First-principles data

formula; symmetry; case; functional; remark; axial ⁹¹Zr hyperfine coupling b (A∥ = a + 2b) [MHz]
m-zirconia; -; Ga_Zr-Ga_Zr pair, charge -1, spin 1/2, about C1 symmetry, nucleus: Zr with 7 O at 2.03 to 2.29 Å, 2.2 Å from the atom with the most spin; DD-PBE0 on HSE06 geometries; "this charge is never the stable one; the isotropic part lacks core polarization"; -1.31
HZO (HfZrO4); Pc, No. 7; Ga_Hf-W_Hf pair, polar orthorhombic phase, Hf and Zr in alternate (001) planes, charge 0, spin 1/2, about C1 symmetry, nucleus: Zr with 7 O at 2.02 to 2.32 Å, 3.46 Å from the atom with the most spin; PBEsol on HSE06 geometries; "hardly checked against measurements for such a metal; the isotropic part lacks core polarization"; 0.46